Relaxed structures from a DFT study of these cases:
- interstitial O in Al3Ti (I4/mmm)
- interstitial O next to a vacancy of Ti in Al3Ti (I4/mmm)
- interstitial O next to a vacancy of Al in Al3Ti (I4/mmm)

They can include metastable forms and reference structures, such as a clean host or a free molecule. Learned potentials proposed many of the starting structures, and made any amorphous part.

A periodic cell (Al191OTi64), relaxed in r2SCAN:
256
Lattice="0 0 17.1116 0 15.3065 8.5558 -15.3065 0 8.5558" pbc="T T T"
Al 0.001 1.912 2.138
Al -3.829 0.001 4.269
Ti -5.742 1.915 4.28
Ti -1.913 1.907 4.273
Al -3.827 3.824 4.276
Al 0 3.824 4.276
Ti -1.913 5.735 4.275
Al -9.568 0.003 6.418
Al -5.741 0.004 6.418
Al -1.913 0.002 6.41
Al -7.654 1.914 6.419
Al -3.826 1.913 6.416
Al 0 1.913 6.416
Al -5.74 3.825 6.418
Al -1.913 3.826 6.416
Al -3.832 5.735 6.415
Al -1.913 7.626 6.393
Al -1.913 9.495 8.486
Ti -15.285 0.016 8.557
Ti -11.485 0.002 8.557
Ti -7.656 0.001 8.557
Ti -3.825 0 8.555
Ti -0.002 0 8.555
Al -13.382 1.926 8.555
Al -9.567 1.915 8.556
Al -5.739 1.914 8.557
Al -1.913 1.915 8.557
Ti -11.477 3.831 8.556
Ti -7.654 3.826 8.557
Ti -3.824 3.83 8.557
Ti -0.002 3.83 8.557
Al -9.568 5.739 8.556
Al -5.742 5.736 8.557
Al -1.913 5.747 8.557
Ti -7.661 7.645 8.557
Ti -3.834 7.663 8.555
Al -5.77 9.542 8.559
Ti -3.873 11.455 8.58
O -1.913 11.4 8.836
Al -13.374 0.018 10.696
Al -9.565 0.003 10.696
Al -5.739 0.002 10.696
Al -1.913 0.001 10.699
Al -11.473 1.921 10.696
Al -7.652 1.914 10.695
Al -3.826 1.912 10.697
Al 0 1.912 10.697
Al -13.394 3.826 10.696
Al -9.566 3.827 10.696
Al -5.737 3.827 10.696
Al -1.913 3.827 10.695
Al -11.483 5.739 10.695
Al -7.657 5.735 10.696
Al -3.827 5.742 10.697
Al 0 5.742 10.697
Al -5.754 7.64 10.699
Al -9.569 7.651 10.696
Al -1.913 7.658 10.692
Al -3.868 9.543 10.726
Al -7.66 9.562 10.7
Al -5.758 11.479 10.708
Al -3.878 13.422 10.715
Al -1.913 15.286 10.653
Al -1.913 11.521 10.792
Al -15.304 0.001 12.825
Al -11.474 0.006 12.837
Al -7.654 0.003 12.834
Ti -13.391 1.915 12.836
Ti -9.565 1.916 12.835
Ti -5.739 1.914 12.834
Ti -1.913 1.909 12.839
Al -11.479 3.828 12.836
Al -7.653 3.828 12.833
Al -3.826 3.825 12.836
Al -0.001 3.825 12.836
Ti -13.395 5.74 12.834
Ti -9.568 5.738 12.834
Ti -5.738 5.74 12.834
Ti -1.913 5.74 12.833
Al -7.658 7.648 12.839
Al -11.48 7.652 12.831
Al -3.827 7.655 12.838
Al 0 7.655 12.838
Ti -13.396 9.568 12.836
Ti -9.568 9.565 12.835
Ti -5.75 9.561 12.84
Ti -1.913 9.579 12.806
Al -7.66 11.48 12.839
Al -3.851 11.486 12.85
Ti -9.568 13.396 12.834
Ti -5.753 13.402 12.839
Ti -1.913 13.393 12.802
Al -13.392 0.004 14.973
Al -9.565 0.003 14.974
Al -5.748 0.007 14.975
Al -11.479 1.914 14.975
Al -7.655 1.917 14.972
Al -3.827 1.913 14.976
Al 0 1.913 14.976
Al -13.393 3.825 14.973
Al -9.566 3.827 14.973
Al -5.739 3.827 14.972
Al -1.913 3.824 14.972
Al -15.301 5.735 14.971
Al -11.479 5.738 14.973
Al -7.652 5.738 14.974
Al -3.825 5.738 14.972
Al -0.002 5.738 14.972
Al -13.39 7.649 14.973
Al -9.566 7.65 14.973
Al -5.74 7.652 14.974
Al -1.913 7.653 14.968
Al -15.301 9.572 14.968
Al -11.475 9.561 14.971
Al -7.656 9.565 14.975
Al -3.828 9.567 14.968
Al 0.001 9.567 14.968
Al -13.369 11.479 14.96
Al -9.57 11.481 14.974
Al -5.745 11.481 14.975
Al -1.913 11.483 14.965
Al -11.476 13.398 14.971
Al -7.656 13.397 14.974
Al -3.829 13.398 14.968
Ti -11.477 0.001 17.113
Ti -7.648 0.002 17.112
Ti -3.848 0.016 17.113
Al -13.394 1.914 17.113
Al -9.566 1.915 17.112
Al -5.751 1.926 17.111
Al -1.913 1.881 17.113
Ti -11.479 3.826 17.112
Ti -7.656 3.831 17.112
Ti -3.821 3.815 17.112
Ti -0.005 3.815 17.112
Al -13.391 5.736 17.113
Al -9.565 5.739 17.112
Al -5.737 5.739 17.111
Al -1.913 5.737 17.11
Ti -11.472 7.645 17.112
Ti -15.299 7.663 17.111
Ti -7.652 7.653 17.113
Ti -3.825 7.654 17.109
Ti -0.002 7.654 17.109
Al -13.363 9.542 17.115
Al -9.567 9.568 17.113
Al -5.74 9.567 17.11
Al -1.913 9.567 17.104
Ti -15.26 11.455 17.136
Ti -11.495 11.484 17.113
Ti -7.654 11.481 17.112
Ti -3.825 11.482 17.106
Ti -0.001 11.482 17.106
Al -13.408 13.407 17.115
Al -9.571 13.394 17.113
Al -5.741 13.396 17.11
Al -1.913 13.395 17.107
Al -3.827 1.912 19.249
Al -3.826 5.737 19.249
Al -0.001 5.737 19.249
Al -5.74 7.653 19.249
Al -1.913 7.651 19.247
Al -7.654 9.567 19.25
Al -3.826 9.566 19.245
Al 0 9.566 19.245
Al -5.743 11.481 19.245
Al -1.913 11.482 19.238
Al -3.828 13.398 19.248
Al -13.394 0.002 19.252
Al -9.568 0.003 19.252
Al -5.759 0.018 19.252
Al -11.481 1.914 19.251
Al -7.66 1.921 19.252
Al -13.396 3.827 19.251
Al -9.567 3.827 19.251
Al -5.739 3.826 19.252
Al -1.913 3.823 19.25
Al -11.476 5.735 19.252
Al -7.651 5.739 19.251
Al -13.379 7.64 19.255
Al -9.564 7.651 19.252
Al -15.265 9.543 19.282
Al -11.473 9.562 19.256
Al -13.375 11.479 19.264
Al -9.567 11.481 19.251
Al -15.255 13.422 19.271
Al -11.475 13.398 19.256
Al -7.654 13.396 19.251
Al -3.839 11.485 21.348
Al -11.479 0.003 21.39
Al -7.659 0.006 21.393
Ti -13.394 1.914 21.389
Ti -9.568 1.916 21.39
Al -11.48 3.828 21.389
Al -7.654 3.828 21.392
Ti -13.395 5.74 21.39
Ti -9.565 5.738 21.39
Ti -5.738 5.74 21.39
Al -11.475 7.648 21.395
Al -7.653 7.652 21.387
Al -3.826 7.651 21.382
Al 0 7.651 21.382
Ti -13.383 9.561 21.396
Ti -9.565 9.565 21.391
Ti -5.737 9.568 21.391
Ti -1.913 9.565 21.379
Al -15.282 11.486 21.406
Al -11.473 11.48 21.395
Al -7.655 11.48 21.386
Ti -13.38 13.402 21.395
Ti -9.565 13.396 21.39
Ti -5.743 13.396 21.39
Ti -1.913 13.393 21.401
Al -3.825 15.304 21.407
Al -0.001 15.304 21.407
Al -1.913 11.504 23.379
Al -13.385 0.007 23.531
Al -11.478 1.917 23.528
Al -13.394 3.827 23.527
Al -9.567 3.827 23.529
Al -11.481 5.738 23.529
Al -7.654 5.738 23.529
Al -5.743 7.649 23.529
Al -13.393 7.652 23.53
Al -9.567 7.65 23.529
Al -11.477 9.565 23.53
Al -7.659 9.561 23.527
Al -3.832 9.572 23.524
Al -13.388 11.481 23.531
Al -9.563 11.481 23.53
Al -5.764 11.479 23.516
Al -15.304 13.398 23.524
Al -11.477 13.397 23.53
Al -7.657 13.398 23.526
Al -3.846 13.39 23.54
Al -1.913 15.29 23.57
Al -13.396 5.739 25.667
Ti -11.481 7.653 25.668
Al -13.393 9.567 25.666
Al -9.566 9.568 25.669
Ti -11.48 11.481 25.667
Ti -7.639 11.484 25.669
Al -13.392 13.396 25.666
Al -9.562 13.394 25.669
Al -5.725 13.407 25.67
Al -13.393 7.653 27.805
Al -11.479 9.567 27.805
Al -13.39 11.481 27.801
Al -9.566 11.481 27.807
Al -15.305 13.398 27.804
Al -11.479 13.396 27.807
Al -7.658 13.398 27.812
Al -15.294 11.485 29.904
Al -11.478 11.48 29.942
Ti -13.39 13.396 29.946
Al -15.287 13.39 32.096

A periodic cell (Al191OTi64), relaxed in r2SCAN:
256
Lattice="0 0 17.1116 0 15.3065 8.5558 -15.3065 0 8.5558" pbc="T T T"
Al -0.002 1.912 2.14
Al -7.658 0.001 4.28
Al -3.828 0.003 4.276
Al 0.001 0.003 4.276
Ti -1.913 1.916 4.277
Al -0.001 3.83 4.275
Al -9.569 -0.001 6.418
Al -5.742 0.004 6.416
Al -1.913 0.007 6.413
Al -7.656 1.913 6.416
Al -3.825 1.92 6.413
Al -0.001 1.92 6.413
Al -5.746 3.822 6.415
Al -1.913 3.846 6.417
Al -3.845 5.737 6.41
Al -1.913 7.583 6.473
Al -0.044 9.655 6.478
Ti -11.479 -0.001 8.557
Ti -7.656 0.002 8.556
Ti -3.829 0.007 8.551
Al -9.567 1.913 8.555
Al -5.743 1.916 8.555
Al -1.913 1.92 8.554
Ti -11.479 3.822 8.554
Ti -7.654 3.828 8.556
Ti -3.83 3.83 8.557
Al -9.565 5.74 8.554
Al -5.741 5.742 8.556
Al -1.913 5.733 8.605
Ti -7.651 7.653 8.559
Ti -3.829 7.653 8.572
Al -5.747 9.567 8.596
Ti -3.865 11.488 8.607
Ti -0.009 15.295 8.555
Al -1.913 9.588 8.716
Al -13.391 0.002 10.698
Al -9.563 0.001 10.697
Al -5.745 0.005 10.694
Al -1.913 0.017 10.681
Al -11.478 1.911 10.695
Al -7.654 1.915 10.696
Al -3.831 1.917 10.693
Al -13.39 3.819 10.692
Al -9.567 3.826 10.695
Al -5.743 3.827 10.696
Al -1.913 3.822 10.701
Al -11.478 5.736 10.694
Al -7.658 5.74 10.698
Al -3.832 5.737 10.703
Al -5.745 7.647 10.704
Al -1.913 7.644 10.721
Al -9.572 7.654 10.698
Al -7.661 9.565 10.705
Al -3.846 9.571 10.728
Al -5.756 11.488 10.717
Al -1.913 11.501 10.727
Al -3.836 13.395 10.702
Al -1.913 15.301 10.692
Al -11.475 0.001 12.836
Al -7.649 0 12.838
Al -3.827 -0.001 12.837
Al 0 -0.001 12.837
Ti -13.391 1.915 12.833
Ti -9.564 1.913 12.835
Ti -5.74 1.913 12.833
Ti -1.913 1.909 12.831
Al -11.478 3.825 12.834
Al -7.656 3.827 12.836
Al -3.828 3.824 12.836
Al 0.001 3.824 12.836
Ti -13.389 5.735 12.831
Ti -9.572 5.742 12.835
Ti -5.743 5.738 12.835
Ti -1.913 5.736 12.838
Al -11.494 7.661 12.838
Al -7.659 7.653 12.838
Al -3.829 7.651 12.843
Ti -9.576 9.567 12.838
Ti -5.746 9.566 12.843
Ti -1.913 9.567 12.846
Al -7.66 11.481 12.839
Al -3.831 11.484 12.848
Ti -9.575 13.392 12.836
Ti -5.745 13.397 12.84
Ti -1.913 13.397 12.838
Al -13.391 0.004 14.972
Al -9.564 -0.001 14.974
Al -11.477 1.913 14.972
Al -7.644 1.904 14.973
Al -3.826 1.907 14.972
Al -0.001 1.907 14.972
Al -13.387 3.822 14.971
Al -9.567 3.827 14.973
Al -5.742 3.823 14.972
Al -1.913 3.82 14.97
Al -15.288 5.737 14.966
Al -11.487 5.748 14.972
Al -7.658 5.739 14.973
Al -3.828 5.735 14.971
Al -1.913 7.65 14.969
Al -13.432 7.671 14.968
Al -9.576 7.657 14.973
Al -5.746 7.652 14.973
Al -11.507 9.569 14.974
Al -7.661 9.568 14.974
Al -3.829 9.567 14.971
Al -13.421 11.494 14.978
Al -9.578 11.478 14.975
Al -5.745 11.482 14.975
Al -1.913 11.483 14.971
Al -11.483 13.395 14.974
Al -7.659 13.394 14.975
Al -3.828 13.398 14.972
Ti -15.304 0.007 17.107
Ti -11.477 0.002 17.112
Ti -7.654 -0.001 17.112
Al -13.39 1.916 17.111
Al -9.566 1.913 17.111
Al -5.737 1.905 17.106
Al -1.913 1.906 17.109
Ti -15.303 3.83 17.113
Ti -11.48 3.828 17.112
Ti -7.655 3.822 17.11
Ti -3.828 3.819 17.108
Ti 0.001 3.819 17.108
Al -13.392 5.742 17.111
Al -9.568 5.74 17.11
Al -5.745 5.735 17.105
Al -1.913 5.73 17.096
Ti -3.831 7.648 17.099
Ti -15.304 7.653 17.128
Ti -11.482 7.653 17.115
Ti -7.659 7.653 17.111
Al -9.572 9.568 17.114
Al -5.746 9.567 17.1
Al -1.913 9.565 17.093
Ti -11.487 11.483 17.118
Ti -7.658 11.481 17.112
Ti -3.829 11.484 17.101
Al -13.392 13.4 17.111
Al -9.569 13.394 17.113
Al -5.743 13.397 17.108
Al -1.913 13.403 17.094
Al -13.386 9.567 17.152
Ti -15.268 11.488 17.163
Al -13.388 0.005 19.249
Al -15.302 1.917 19.249
Al -5.743 3.819 19.248
Al -1.913 3.824 19.246
Al -7.655 5.736 19.25
Al -3.833 5.73 19.237
Al -5.746 7.648 19.239
Al -1.913 7.621 19.197
Al -3.845 9.56 19.203
Al -5.74 11.484 19.245
Al -1.913 11.505 19.205
Al -3.826 13.411 19.238
Al 0 13.411 19.238
Al -9.57 0.001 19.253
Al -5.742 0.002 19.254
Al -11.479 1.915 19.252
Al -7.655 1.911 19.251
Al -3.824 1.912 19.251
Al -13.39 3.827 19.252
Al -9.566 3.826 19.251
Al -15.301 5.737 19.259
Al -11.475 5.74 19.253
Al -13.388 7.647 19.26
Al -9.561 7.654 19.254
Al -15.287 9.571 19.284
Al -11.472 9.565 19.261
Al -7.651 9.568 19.25
Al -13.377 11.488 19.273
Al -9.563 11.48 19.255
Al -15.297 13.395 19.257
Al -11.473 13.398 19.256
Al -7.653 13.395 19.251
Al -3.845 7.628 21.35
Ti -1.913 9.539 21.292
Al -3.819 11.5 21.343
Al -0.008 11.5 21.343
Al -11.484 0 21.394
Ti -13.393 1.913 21.389
Ti -9.569 1.913 21.391
Ti -5.742 1.915 21.389
Al -11.478 3.827 21.391
Al -7.655 3.825 21.39
Al -3.825 3.83 21.386
Ti -13.39 5.738 21.391
Ti -9.561 5.742 21.39
Ti -5.744 5.735 21.387
Ti -1.913 5.76 21.39
Al -15.304 7.651 21.399
Al -11.474 7.653 21.393
Al -7.639 7.661 21.394
Ti -13.387 9.566 21.399
Ti -9.558 9.567 21.393
Ti -5.7 9.572 21.394
Al -15.302 11.484 21.404
Al -11.473 11.481 21.395
Al -7.639 11.476 21.391
Ti -13.388 13.397 21.395
Ti -9.558 13.392 21.392
Ti -5.739 13.397 21.384
Ti -1.913 13.415 21.362
O -1.913 9.497 23.223
Al -11.489 1.904 23.529
Al -13.391 3.823 23.528
Al -9.566 3.827 23.528
Al -15.305 5.735 23.527
Al -11.475 5.739 23.529
Al -7.646 5.748 23.528
Al -13.388 7.652 23.528
Al -9.557 7.657 23.529
Al -5.701 7.671 23.524
Al -15.304 9.567 23.527
Al -11.472 9.568 23.53
Al -7.626 9.569 23.53
Al -13.388 11.482 23.531
Al -9.555 11.478 23.531
Al -5.712 11.494 23.534
Al -3.758 13.316 23.523
Al -0.068 13.316 23.523
Al -15.305 13.398 23.528
Al -11.474 13.394 23.53
Al -7.65 13.395 23.529
Al -5.714 15.28 23.528
Al -1.913 15.288 23.52
Al -3.782 9.655 23.589
Al -1.913 13.358 25.633
Al -13.396 1.905 25.662
Al -13.388 5.735 25.661
Ti -15.303 7.648 25.655
Ti -11.474 7.653 25.666
Al -13.387 9.567 25.656
Al -9.561 9.568 25.67
Ti -15.304 11.484 25.657
Ti -11.475 11.481 25.668
Ti -7.646 11.483 25.674
Al -13.39 13.397 25.664
Al -9.565 13.394 25.669
Al -5.742 13.4 25.667
Ti -3.818 15.295 25.667
Al -15.3 5.73 27.793
Al -13.387 7.648 27.795
Al -15.288 9.56 27.759
Al -11.482 9.568 27.806
Al -13.393 11.484 27.801
Al -9.57 11.48 27.811
Al -11.48 13.395 27.807
Al -7.66 13.398 27.812
Al -15.288 7.628 29.906
Al -11.494 11.476 29.947
Ti -13.395 13.397 29.94
Ti -13.433 9.572 29.95
Al -13.419 15.28 32.084

A periodic cell (Al191OTi64), relaxed in r2SCAN:
256
Lattice="0 0 17.1116 0 15.3065 8.5558 -15.3065 0 8.5558" pbc="T T T"
Al -1.912 0.024 2.157
Al -3.827 0.002 4.285
Ti -1.915 1.918 4.281
Al -3.831 3.826 4.279
Al -5.741 -0.001 6.416
Al -1.914 0.002 6.416
Al -7.655 1.911 6.415
Al -3.828 1.915 6.416
Al 0.001 1.916 6.418
Al -5.744 3.825 6.414
Al -1.913 3.828 6.416
Al -3.831 5.736 6.414
Al -1.922 7.653 6.407
Al -0.007 9.519 6.394
Al -5.747 5.738 8.55
Ti -0.005 11.438 8.548
Ti -11.485 -0.002 8.557
Ti -7.656 -0.001 8.553
Ti -3.828 0.003 8.552
Ti -0.001 -0.001 8.555
Al -13.377 1.933 8.559
Al -9.568 1.913 8.554
Al -5.743 1.915 8.552
Al -1.914 1.917 8.552
Ti -11.473 3.834 8.556
Ti -7.657 3.826 8.553
Ti -3.829 3.83 8.553
Al -1.912 5.741 8.554
Ti -3.84 7.635 8.557
Al -1.927 9.491 8.615
Al -1.885 13.457 8.627
Al -13.388 0.008 10.697
Al -9.564 -0.001 10.695
Al -5.743 0.003 10.69
Al -1.919 0.014 10.681
Al -15.3 1.927 10.7
Al -11.474 1.916 10.696
Al -7.656 1.914 10.692
Al -3.832 1.923 10.688
Al 0 1.919 10.691
Al -13.385 3.832 10.698
Al -9.566 3.829 10.694
Al -5.747 3.829 10.691
Al -1.913 3.83 10.692
Al -11.476 5.743 10.695
Al -7.657 5.743 10.693
Al -3.833 5.736 10.694
Al -1.918 7.639 10.702
Al -9.566 7.658 10.694
Al -5.744 7.651 10.693
Al -7.65 9.57 10.693
Al -3.845 9.564 10.701
Al -5.736 11.486 10.692
Al -1.911 11.473 10.697
Al -3.816 13.396 10.693
Al -0.001 13.406 10.692
Al -15.304 0.007 12.842
Al -7.653 0.001 12.832
Al -3.838 0.014 12.813
Al -0.013 0.008 12.818
Ti -13.389 1.917 12.836
Ti -9.564 1.911 12.834
Ti -5.749 1.924 12.827
Ti -1.917 1.923 12.828
Al -15.305 3.827 12.834
Al -11.475 3.826 12.835
Al -7.658 3.83 12.832
Al -3.831 3.831 12.83
Al 0.001 3.829 12.835
Ti -13.388 5.733 12.832
Ti -9.567 5.743 12.834
Ti -5.744 5.74 12.832
Ti -1.914 5.741 12.832
Al -11.479 7.652 12.834
Al -7.654 7.656 12.833
Al -3.83 7.653 12.838
Ti -13.397 9.56 12.835
Ti -9.569 9.569 12.835
Ti -5.741 9.568 12.833
Ti -1.914 9.568 12.824
Al -7.654 11.48 12.834
Al -3.829 11.482 12.837
Al 0.001 11.479 12.833
Ti -9.569 13.391 12.835
Ti -5.739 13.393 12.833
Ti -1.911 13.396 12.829
Al -7.654 15.303 12.832
Al -13.393 -0.001 14.974
Al -5.747 0.006 14.965
Al -1.916 0.025 14.962
Al -11.478 1.911 14.973
Al -7.656 1.914 14.972
Al -3.834 1.916 14.967
Al -13.391 3.825 14.972
Al -9.566 3.825 14.973
Al -5.744 3.829 14.97
Al -1.919 3.831 14.97
Al -15.305 5.741 14.968
Al -11.475 5.736 14.973
Al -7.653 5.739 14.972
Al -3.83 5.741 14.971
Al 0 5.739 14.972
Al -13.389 7.646 14.969
Al -9.561 7.65 14.974
Al -5.742 7.654 14.973
Al -1.914 7.652 14.971
Al -11.472 9.558 14.974
Al -7.653 9.568 14.973
Al -3.827 9.565 14.971
Al -0.001 9.565 14.971
Al -13.369 11.463 14.977
Al -9.567 11.48 14.975
Al -5.741 11.48 14.972
Al -1.914 11.479 14.969
Al -11.484 13.392 14.976
Al -7.654 13.392 14.973
Al -3.827 13.393 14.972
Al -0.002 13.393 14.972
Al -9.57 15.304 14.972
Al -13.393 1.913 17.113
Al -9.568 1.909 17.113
Al -5.742 1.91 17.108
Al -1.923 1.926 17.113
Ti -15.305 3.829 17.11
Ti -11.479 3.824 17.113
Ti -7.652 3.821 17.111
Ti -3.832 3.828 17.109
Ti 0.001 3.828 17.111
Al -13.388 5.737 17.108
Al -9.561 5.733 17.113
Al -5.743 5.739 17.112
Al -1.916 5.739 17.111
Ti -11.464 7.64 17.115
Ti -15.295 7.654 17.112
Ti -7.653 7.652 17.111
Ti -3.829 7.651 17.109
Ti -0.001 7.65 17.109
Al -13.366 9.537 17.101
Al -9.565 9.566 17.114
Al -5.74 9.567 17.114
Al -1.916 9.565 17.109
Ti -11.483 11.48 17.116
Ti -7.652 11.48 17.111
Ti -3.827 11.479 17.111
Ti -0.003 11.479 17.111
Al -13.411 13.401 17.091
Al -9.568 13.392 17.112
Al -5.739 13.392 17.114
Al -1.917 13.393 17.108
Al -3.832 1.918 19.25
Al -5.743 3.824 19.249
Al -3.832 5.737 19.248
Al 0.001 5.734 19.247
Al -1.917 7.642 19.243
Al -5.74 7.654 19.25
Al -7.652 9.569 19.25
Al -0.009 9.56 19.248
Al -1.925 11.477 19.249
Al -7.652 13.391 19.248
Al -0.013 13.395 19.248
Al -11.483 1.909 19.255
Al -7.654 1.908 19.25
Al -13.391 3.827 19.251
Al -9.564 3.821 19.252
Al -1.917 3.83 19.252
Al -15.303 5.74 19.251
Al -11.472 5.734 19.252
Al -7.652 5.738 19.251
Al -13.379 7.642 19.254
Al -9.56 7.651 19.252
Al -15.289 9.54 19.276
Al -11.473 9.559 19.251
Al -3.825 9.565 19.255
Al -13.374 11.477 19.261
Al -9.567 11.48 19.251
Al -5.732 11.478 19.257
Al -11.478 13.397 19.251
Al -3.826 13.394 19.25
Ti -13.395 1.912 21.392
Ti -9.568 1.907 21.389
Ti -5.743 1.912 21.388
Al -11.477 3.825 21.391
Al -7.655 3.824 21.389
Ti -13.389 5.737 21.391
Ti -9.563 5.741 21.39
Ti -5.742 5.737 21.388
Ti -1.917 5.736 21.386
Al -15.304 7.65 21.398
Al -11.476 7.653 21.394
Al -7.648 7.656 21.392
Al -3.831 7.651 21.388
Ti -1.914 9.539 21.38
Ti -13.391 9.566 21.389
Ti -9.563 9.568 21.391
Ti -5.735 9.573 21.388
Al -11.477 11.482 21.393
Al -7.649 11.479 21.389
Al -0.037 11.463 21.385
Ti -13.396 13.392 21.385
Ti -9.563 13.392 21.391
Ti -5.741 13.393 21.382
Ti -1.923 13.421 21.363
Al -11.479 15.305 21.39
Al -3.794 11.481 21.465
Al -13.402 0 23.542
Al -15.304 1.929 23.528
Al -11.48 1.912 23.527
Al -13.387 3.832 23.527
Al -9.565 3.827 23.527
Al -11.475 5.742 23.528
Al -7.648 5.747 23.526
Al -13.392 7.652 23.529
Al -9.563 7.657 23.529
Al -5.723 7.67 23.526
Al -11.479 9.568 23.529
Al -7.648 9.571 23.528
Al -3.772 9.595 23.526
Al -13.393 11.48 23.528
Al -9.565 11.48 23.53
Al -5.719 11.475 23.53
Al -11.48 13.392 23.531
Al -7.647 13.389 23.53
Al -3.855 13.427 23.494
Al -0.066 13.38 23.538
Al -9.566 15.303 23.53
O -1.263 12.27 24.467
Ti -15.283 0.073 25.687
Al -13.391 5.742 25.668
Al -9.564 5.745 25.665
Ti -11.48 7.656 25.669
Ti -7.652 7.659 25.667
Al -13.396 9.566 25.668
Al -9.567 9.569 25.668
Al -5.73 9.571 25.656
Ti -11.484 11.479 25.669
Ti -7.651 11.48 25.667
Ti -3.805 11.479 25.653
Al -13.397 13.391 25.67
Al -9.568 13.391 25.667
Al -5.732 13.388 25.666
Ti -11.484 15.303 25.671
Ti -7.655 15.303 25.668
Ti -3.824 15.301 25.66
Al -13.394 7.652 27.807
Al -11.484 9.569 27.808
Al -13.407 11.479 27.814
Al -9.568 11.48 27.807
Al -11.487 13.386 27.811
Al -7.653 13.392 27.805
Al -13.398 15.302 27.809
Al -9.571 15.301 27.808
Al -5.738 15.302 27.802
Al -15.304 7.638 29.931
Al -11.488 11.481 29.945
Ti -13.432 13.376 29.97
Al -11.491 15.296 29.95
